Calculated properties

According to DFT (r2SCAN), In2Ge2O7 (space group Fd-3m) (-0.75% biaxial strain in the (111) plane) has a mean electron mass of 0.22 electron masses.
At the LAK level, rosiaite (lead metaantimonate) shows a mean electron mass of 0.42 electron masses.
At the DFT (LDA) level, NaP₃O₈ (space group C2/m, #12) shows a mean electron mass of 0.99 electron masses.
At the DFT-PBEsol level, SiGeO₄ (space group I4̄, #82) (strained +3.6% in shear between [100] and [001]) shows a mean electron mass of 0.55 electron masses.
According to r2SCAN+D3(BJ), TaF₅ (tantalum pentafluoride) (space group P4/n, #85) has a mean electron mass of 2.36 electron masses.
According to rVV10, C₇H₄BrNO (space group P2₁, #4) (remark: doubtful) has a mean electron mass of 5.74 electron masses.
According to hybrid DFT (HSE06), SrLa₂SnO₆ (space group R3̄, #148) (constrained to the CaLa₂SnO₆ lattice) has a mean electron mass of 0.49 electron masses.
According to DFT-PBEsol, gamma-tellurium dioxide (+2% [001] uniaxial strain, lateral dimensions fixed) has a mean electron mass of 0.59 electron masses.